Compound  Space group  System  Functional  Hole effective mass (harmonic mean over directions) [mₑ]
monoclinic ordered In0.2Ga0.6Al0.2P0.4As0.6  Cm  -  LDA  0.142
monoclinic Sn3S5Se  Cm  two-dimensional structure, 2L  PBE+D3(BJ)  0.440